With HSE06 hybrid DFT, we obtain for self-trapped holes (a peroxide at charge +2) in amorphous In-Ga-Zn oxide (In:Ga:Zn = 1:4:1) (on atoms within a few Å of an O site at the top of the valence band, originally bonded to Ga at 1.84 Å, Zn at 2.04 Å, Ga at 2.18 Å, In at 2.27 Å, Fermi level at the conduction band minimum, against the perfect film) (remark: a learned potential made the glass; not checked against measurements, and a related check on crystals missed; one site in one model; includes a lasting rearrangement of the glass) a formation energy (charge +2) of 3.65 eV.

With RPBE//rev-vdW-DF2, we obtain for OH on Si-terminated NbSi2(10-12) (remark: the same calculation in rev-vdW-DF2 missed its lab check) a formation energy (against H2O(g) and H2(g)) of -0.83 eV.

Calculations on Ta(HCl)NCl4 adsorbed on N-terminated ε-TaN(10-11) with r2SCAN+rVV10//rev-vdW-DF2 (remark: the same calculation in rev-vdW-DF2 missed its lab check; some starts fell apart, so it may be short-lived) yield a formation energy (against Ta(s), HCl(g), NH3(g) and H2(g)) of -7.97 eV.

Calculations on cyclo[CH2CH2CH2CH2CH] adsorbed on Mo/Si-terminated tetragonal MoSi2(110) with r2SCAN+rVV10//rev-vdW-DF2 (remark: the same calculation in rev-vdW-DF2 missed its lab check) yield a formation energy (against CH4(g) and H2(g)) of 3.90 eV.

With RPBE//rev-vdW-DF2, we obtain for the cyclo[CCCH2CH2CCCH2CH2] surface species on iridium (211) (remark: the same calculation in rev-vdW-DF2 missed its lab check) a formation energy (against CH4(g) and H2(g)) of 9.64 eV.

Calculations on atomic Cu adsorbed on Al-terminated θ-CuAl2(001) precovered with 15.7 Al per nm² (1.46 nm² surface supercell) with optB88-vdW//rev-vdW-DF2 (remark: the same calculation in rev-vdW-DF2 missed its lab check on clean surfaces; the surface itself rearranges; an adsorbed state may be short-lived) yield a formation energy (against Cu(s)) of -0.23 eV and a change in adsorption energy from the clean surface (positive if weaker) of -0.59 eV.

Calculations on SiH2OCH(CH2N(CH3)2)(CH3) adsorbed on Cu(111) with r2SCAN+rVV10//rev-vdW-DF2 (remark: the same calculation in rev-vdW-DF2 missed its lab check) yield a formation energy (against CH4(g), NH3(g), H2O(g), SiH4(g) and H2(g)) of 2.81 eV.

Calculations on CH3C(CH)CHC(CH2)CH3_ads on ruthenium (10-15) with r2SCAN+rVV10//rev-vdW-DF2 (remark: the same calculation in rev-vdW-DF2 missed its lab check) yield a formation energy (against CH4(g) and H2(g)) of 4.60 eV.

With HSE06 hybrid DFT, we obtain for the N_O defect in amorphous InGaZnO4 with a low mass density of 5.53 g cm⁻³ (mean over 3 sites with 2 In + 1 Ga + 1 Zn around the defect's anion, Fermi level at the conduction band minimum, against ½N2 and ½O2) (remark: a learned potential made the glass; not checked against measurements, and a related check on crystals missed) a formation energy (charge -1) of 3.67 eV.

With RPBE//rev-vdW-DF2, we obtain for Mo(CH3C(CH2)(CH3)N)((CH3)3CN) adsorbed on Mo(110) (remark: the same calculation in rev-vdW-DF2 missed its lab check; a ligand is bound by another atom than usual) a formation energy (against Mo(s), CH4(g), NH3(g) and H2(g)) of 6.93 eV.

With RPBE//rev-vdW-DF2, we obtain for CN adsorbed on Rh(111) with an C precoverage of 4.0 nm⁻² (1.01 nm² surface supercell) (remark: the same calculation in rev-vdW-DF2 missed its lab check on clean surfaces; the layer rearranges into a higher form than its reference, and a lower one may exist) a formation energy (against CH4(g), NH3(g) and H2(g)) of 3.23 eV and a change in adsorption energy from the clean surface (positive if weaker) of 0.40 eV.

Calculations on CH3CH2CH2 on Si-terminated Mo3Si(110) with RPBE//rev-vdW-DF2 (remark: the same calculation in rev-vdW-DF2 missed its lab check) yield a formation energy (against CH4(g) and H2(g)) of 2.22 eV.

Calculations on an O vacancy near the interface of amorphous HfO2 on amorphous InGaZnO4 (4.0 Å into the amorphous InGaZnO4 from interface 1, at a site bonded to 3 Ga, Fermi level at the VBM of amorphous InGaZnO4, against O2 molecules) with HSE06 hybrid DFT (remark: one site in one model; not converged with the cell's size; not checked against measurements) yield a formation energy (charge +1) of 1.70 eV and a formation energy (charge 0) of 3.74 eV.

Calculations on atomic Al adsorbed on Al/Ir-terminated IrAl(110) with rev-vdW-DF2 (remark: this method missed its lab check) yield a formation energy (against Al(s)) of -0.88 eV.

With r2SCAN meta-GGA, we obtain for N_O in amorphous Ga-Zn oxide (Ga:Zn = 5:1) (in place of an O atom that was bonded to Ga at 1.80 and 1.83 Å and Zn at 2.03 Å, Fermi level at the bottom of the conduction band, with 1/2 N2 and 1/2 O2 as references) (remark: a learned potential made the glass; not checked against measurements, and a related check on crystals missed; one site in one model) a formation energy (charge +1) of 6.14 eV and a formation energy (charge -1) of 3.65 eV.

With RPBE//rev-vdW-DF2, we obtain for atomic H adsorbed on Si-terminated CoSi2(111) precovered with 2.0 Co(Cp) per nm² (1.49 nm² surface supercell) (remark: the same calculation in rev-vdW-DF2 missed its lab check on clean surfaces) a formation energy (against H2(g)) of -0.13 eV.